DFT results

freestanding (011)-oriented monoclinic HfO2 (P21/c) thin film with a thickness of 8 cation layers, H2O uptake: 2 per 37 Å² per face | LDA on r2SCAN+rVV10 geometries (remark: not checked against measurements) | excess energy over the bulk monoclinic (P21/c) polymorph and free H2O molecules at 0 K: 22.3 meV per cation
substrate-free ZrO2 film with a thickness of 6 cation layers, cut parallel to the (010) plane of the polar Pca21 crystal, bulk P along [001], H2O surface density of 1 per 27 Å² on each of the two faces | PBEsol on r2SCAN+rVV10 geometries (remark: not checked against measurements) | excess energy over the bulk monoclinic (P21/c) polymorph and free H2O molecules at 0 K: 240.5 meV per cation | bulk energy of the parent phase with respect to monoclinic P21/c bulk: 52.3 meV per cation
T-phase (P42/nmc) Hf0.5Zr0.5O2 (100) film with 8 layers of metal ions and vacuum on both sides, indices based on a 3.6 × 3.6 × 5.2 Å unit cell, layered Hf/Zr ordering, 5 adsorbed H2O per face, 37 Å² surface cell | PBEsol on r2SCAN+rVV10 geometries (remark: not checked against measurements) | excess energy over the bulk monoclinic (P21/c) polymorph and free H2O molecules at 0 K: -151.7 meV per cation | bulk energy of the parent phase with respect to monoclinic P21/c bulk: 106.7 meV per cation